Q: What does HSE06 + spin-orbit coupling give for hole transport in ScBiBa2O6 [Fm-3m, No. 225]?
A: The Seebeck coefficient at 900 K (doping 1e+18 per cm³) is 859 μV/K, the Seebeck coefficient at 900 K (doping 1e+19 per cm³) is 660 μV/K, the Seebeck coefficient at 900 K (doping 1e+20 per cm³) is 462 μV/K and the Seebeck coefficient at 900 K (doping 1e+21 per cm³) is 266 μV/K.

Task: estimate the r2SCAN + spin-orbit coupling result for hole transport in CaBaGe [Pnma, No. 62] (remark: The undoped crystal's own electrons and holes change the coefficient by 10 μV/K or more up to 10¹⁹ per cm³ at 600 K and up to 10²⁰ at 900 K, and the second set's often at heavier doping and lower temperature too. Those values, of which some even have their sign reversed, hang on the gap, and on giving electrons and holes the same relaxation time. r2SCAN usually makes a gap too narrow. HSE06 gives these bands a gap of 0.68 eV).
Answer: Seebeck coefficient at 900 K (doping 1e+19 per cm³) 43 μV/K